Simulation summary

Q: What does HSE06-D3(BJ)//r2SCAN+rVV10 with a ωB97M-V cluster correction give for the reaction O-Cu(dmap)* + H2O → O-Cu(OH)* + Hdmap (co-reactant's ligand exchange; following O-H* + Cu(dmap)2 → O-Cu(dmap)* + Hdmap; the grafted Cu is bonded to one O and one OH of the surface; dmap = 1-dimethylamino-2-propoxo) on α-cristobalite SiO2(101) with 4.9 single silanols per nm² (1.63 nm² cell) (remark: r2SCAN+rVV10 missed its lab check on barriers; the reference surface relaxed to a lower form)?
A: The activation barrier (from the adsorbed state) is 0.99 eV, the transition-state energy (relative to the separated reactants) is 0.28 eV, the reverse barrier (from the adsorbed products) is 0.36 eV and the overall barrier (largest rise from any state to a later one, desorption included) is 2.12 eV.